a single Ru adatom on Ru(0001) with Au in a quarter of its top layer / r2SCAN+rVV10 (remark: the slab's magnetism may be an artefact; the added element's arrangement is assumed) / nearest Ru neighbor distance at the minimum-energy binding site: 2.34 Å / adatom height at the lowest-energy site, relative to the outermost atom of the clean surface: 1.31 Å / Bader charge at the lowest-energy site: 0.01 e / absolute Hirshfeld spin moment of the adatom at its most stable site: 0.00 μB